Calculated properties

tetragonal Sc2HfGa(1 1 0) surface (P4/mmm), 4.5 Å thick | HSE12s | theoretical band gap: 0.0 eV
monoclinic Sc8C2O (C2/m) | HSEsol | theoretical band gap: 0.0 eV
Fe3C-type Pt3Si(0 0 1) surface, 13.8 Å thick | r²SCAN+SOC | theoretical band gap: 0.0 eV
monoclinic Ga3AlBAs5(0 1 0) surface (Cm), 3.9 Å thick | sX-LDA | theoretical band gap: 2.0 eV
trigonal NaGeBiTe3(11-20) surface (P3m1), 6.5 Å thick | DFT-HSE06 | theoretical band gap: 1.0 eV
rock salt SrPo | DFT-HSE06 | theoretical band gap: 2.2 eV
tetragonal RbScO2(1 1 0) surface (I-42d), 8.4 Å thick | HISS | theoretical band gap: 4.5 eV
monoclinic MgCdAgInS4 (Cm) | LMBJ | theoretical band gap: 1.4 eV